DFT results

Within HSE06 hybrid DFT, In on Sn's site in rutile SnO2 [P42/mnm] (charge 0, spin 1/2, about Cs symmetry, nucleus: Sn with 6 O at 2.06 to 2.08 Å, 4.78 Å from the atom with the most spin, mean of 2 alike) (remark: the isotropic part lacks core polarization) is found to have a principal ¹¹⁹Sn hyperfine value (smallest in size) of 15.4 MHz, a principal ¹¹⁹Sn hyperfine value (middle in size) of 18.0 MHz and a principal ¹¹⁹Sn hyperfine value (largest in size) of 18.0 MHz.